First-principles data

We ran GGA-PBEsol on α-quartz GeO2 (P3221) and found that its lowest optical phonon at the zone centre (negative if imaginary) is 114.0 cm⁻¹.

When HfNbN2 (P-6m2) is calculated with PET-OMat-S (machine-learned potential), the lowest optical phonon at the zone centre (negative if imaginary) is 139.4 cm⁻¹.

We ran r²SCAN on cotunnite-type ZrO2 (Pnma) and found that its lowest optical phonon at the zone centre (negative if imaginary) is 112.2 cm⁻¹, its mean electronic relative permittivity is 5.763 and its long-wavelength refractive index (mean over directions) is 2.401. Measurements on ZrO2 (phase not stated) find an electronic permittivity of 4.8 (from refractive index squared) and a refractive index of 2.13.

When rock-salt CdS (Fm-3m) (+3% biaxial strain in the (001) plane) is calculated with GGA-PBEsol, the lowest optical phonon at the zone centre (negative if imaginary) is 70.26 cm⁻¹.

We ran GGA-PBEsol on AgSbS2 (Pmmm) and found that its lowest optical phonon at the zone centre (negative if imaginary) is 38.33 cm⁻¹.

We ran GGA-PBEsol on Cr3Si (Fm-3m) and found that its lowest optical phonon at the zone centre (negative if imaginary) is 189.5 cm⁻¹.

We ran GGA-PBEsol on GaSc2N3 (P3m1) and found that its lowest optical phonon at the zone centre (negative if imaginary) is 90.48 cm⁻¹ and its mean electronic relative permittivity is 6.781.

We ran WC on ordered SnZr0.5Ti0.5O3 (P4/mmm) and found that its lowest optical phonon at the zone centre (negative if imaginary) is -209.6 cm⁻¹.

We ran MACE-MPA-0 (machine-learned potential) on Mo2Ni (P-3m1) and found that its lowest optical phonon at the zone centre (negative if imaginary) is 20.41 cm⁻¹.

We ran PET-OMat-S (machine-learned potential) on ordered Si0.5Ge0.5 (P-6m2) (-0.5% biaxial strain in the (10-10) plane) and found that its lowest optical phonon at the zone centre (negative if imaginary) is 73.97 cm⁻¹.

When LaYAl2O6 (P4/mmm) is calculated with r²SCAN, the lowest optical phonon at the zone centre (negative if imaginary) is -68.03 cm⁻¹.

We ran PET-OMat-S (machine-learned potential) on KCuWN2 (P-4m2) and found that its lowest optical phonon at the zone centre (negative if imaginary) is 45.60 cm⁻¹.

When a two-dimensional (2D) nanosheet of MoS2 (+1.6% uniaxial strain in its plane, at right angles to a shortest lattice vector) is calculated with DFT-LDA, the lowest optical phonon at the zone centre (negative if imaginary) is 285.5 cm⁻¹.

We ran SevenNet-l3i5 (machine-learned potential) on RuMoN2 (P3m1) and found that its lowest optical phonon at the zone centre (negative if imaginary) is -111.9 cm⁻¹.

We ran SevenNet-l3i5 (machine-learned potential) on Pb2SnZrO6 (P4/mmm) and found that its lowest optical phonon at the zone centre (negative if imaginary) is -117.4 cm⁻¹.

We ran DFT-LDA on B2NP (R3m) and found that its lowest optical phonon at the zone centre (negative if imaginary) is 294.1 cm⁻¹.

When MgGeO3 (P4mm) is calculated with DFT-LDA, the lowest optical phonon at the zone centre (negative if imaginary) is -61.50 cm⁻¹.

When Hf3Si3N8 (P-6) is calculated with PET-OMat-S (machine-learned potential), the lowest optical phonon at the zone centre (negative if imaginary) is -107.1 cm⁻¹.

We ran GGA-PBEsol on Pd2Si (P-62m) and found that its lowest optical phonon at the zone centre (negative if imaginary) is 49.20 cm⁻¹.

When cubic SnTe (-2% biaxial strain in the (001) plane) is calculated with GGA-PBEsol, the lowest optical phonon at the zone centre (negative if imaginary) is 39.05 cm⁻¹.

When GeSi2 (Imm2) is calculated with GFN1-xTB (tight binding), the lowest optical phonon at the zone centre (negative if imaginary) is 86.35 cm⁻¹.

When purple gold (AuAl2) (-0.5% uniaxial strain along [111]) is calculated with optB88-vdW, the lowest optical phonon at the zone centre (negative if imaginary) is 208.6 cm⁻¹.

When PtS2 (P-3m1) is calculated with GFN1-xTB (tight binding), the lowest optical phonon at the zone centre (negative if imaginary) is -233.7 cm⁻¹.

When YIr2Si2 (I4/mmm) is calculated with SevenNet-0 (machine-learned potential), the lowest optical phonon at the zone centre (negative if imaginary) is 93.71 cm⁻¹.